## gaseous RuF⁻, quintet, anion of: ruthenium monofluoride
ωB97X-D3(BJ) results
Hirshfeld charge q(Ru): -0.53 e
Hirshfeld charge q(F): -0.47 e
spin population (Hirshfeld) of the ruthenium atom: 3.83
spin population (Hirshfeld) of the fluorine atom: 0.17

## gaseous RuHF2⁺, triplet, cation of: difluorohydridoruthenium
ωB97X-D3(BJ) results
Hirshfeld charge q(Ru): 1.08 e
Hirshfeld charge q(H): 0.07 e
Hirshfeld net atomic charge on each fluorine: -0.08 e
spin population (Hirshfeld) of the ruthenium atom: 1.66
spin population (Hirshfeld) of the hydrogen atom: 0.00
Hirshfeld spin population on each F atom: 0.17

## gaseous Ru(C4H6)(CO)⁻, doublet, anion of: (butadiene)(carbonyl)ruthenium
ωB97X-D3(BJ) results
Hirshfeld charge q(Ru): 0.09 e
Hirshfeld charge on the butadiene ligand: -0.67 e
total Hirshfeld charge of the carbon monoxide ligand: -0.42 e
spin population (Hirshfeld) of the ruthenium atom: 0.80
Hirshfeld spin population on the butadiene ligand: 0.09
integrated spin density on the CO ligand (Hirshfeld partitioning): 0.11